DFT results

HSE06+D3 gives CdI2-type silicon disulfide an a-axis length of 3.257 Å and a unit-cell parameter c of 5.967 Å. r2SCAN gives Mn substituting for V in C15 TaV2 [Fd-3m] (1 in 16) a DOS within ~0.4 eV of EF of 1.174 states/eV per atom. r2SCAN+D3(BJ)-ATM predicts that a neutral Ti-site vacancy in a sheet of Ti2CF2 (relative to the pure elements, supercell of 45 atoms) (remark: doubtful) has a defect formation energy of 3.42 eV. r2SCAN predicts that the (001) surface plane of monoclinic Nb2Ti3C4 [C2/m] (d_slab = 19.6 Å) has a DOS within ~0.2 eV of EF of 0.449 states/eV per atom. vdW-DF-C09 predicts that a neutral native S interstitial in cubic Cu3BaS3 [Pm-3n] (relative to the pure elements, supercell of 28 atoms) (remark: doubtful: it includes the strain energy of another functional's geometry) has a defect formation energy of 0.29 eV. r2SCAN+rVV10 gives tetragonal NiRh8 [I4/mmm] a DOS within ~0.2 eV of EF of 1.483 states/eV per atom. PET-OMat-S (machine-learned potential) predicts that hexagonal GaCuZr6Ge [P-6] has a transverse acoustic velocity vT in polycrystalline form of 2.518 km s⁻¹ and an elastic Debye temperature θD of 308.2 K. PBEsol+DMFT gives Sn substituting for C in monoclinic manganese carbonate (MnCO3) [P2/c] (site fraction 1/6) (remark: not the ground state) a largest persistent d-electron local moment in the paramagnet of 4.865 μ_B and a maximum equal-time d-shell moment of 4.878 μ_B. LDA predicts that a (100) film of SrMg2Ag4 (about 11 Å thick (on the ordered crystal's own axes)) (remark: doubtful) has a DOS within ~0.2 eV of EF of 0.434 states/eV per atom. optPBE-vdW gives a neutral Te-on-In antisite in orthorhombic InNi2Te [Pbcm] (relative to the pure elements, supercell of 32 atoms) (remark: doubtful: it includes the strain energy of another functional's geometry) a defect formation energy of -0.14 eV. SCAN predicts that the (11-20) surface plane of rhombohedral AgBr3 [R-3m] (d_slab = 6.3 Å) (remark: doubtful: it includes the strain energy of another functional's geometry) has a surface energy per unit area of 0.14 J m-2. PBEsol predicts that Si substituting for C in HgZnC4N4Se4 [I-4] (1 in 8) (remark: doubtful: the cell isn't fully relaxed) has a substitutional energy of 0.65 eV. HSE06 gives a neutral Sc-site vacancy in tetragonal In3HfSc2 [P4/mmm] (24-atom simulation cell) a DOS within ~0.4 eV of EF of 0.536 states/eV per atom. r2SCAN predicts that Hf3ZrO8 [I-42m] has a ρ of 9.469 g/cm3, a nearest-neighbor distance averaged over all atoms of 2.052 Å, an a-axis length of 5.051 Å, a unit-cell parameter c of 10.38 Å, a mean Hf–neighbor distance (4 nearest neighbors) of 2.050 Å and a mean Zr–neighbor distance (4 nearest neighbors) of 2.078 Å. GW (G₀W₀@HSE06) gives tetragonal strontium oxide (SrO) [P4_2/mnm] a calculated energy gap of 4.29 eV. Experimentally, SrO (Fm-3m) has a band gap of 5.7 eV. r2SCAN gives Te substituting for In in rhombohedral indium sulfide (In2S3) [R-3c] (site fraction 1/16) an a-axis length of 6.629 Å, a unit-cell parameter c of 17.88 Å, an average distance from the dopant site to its 6 nearest neighbors of 2.690 Å and a per-atom volume change ΔV/V0 of 1.659 %.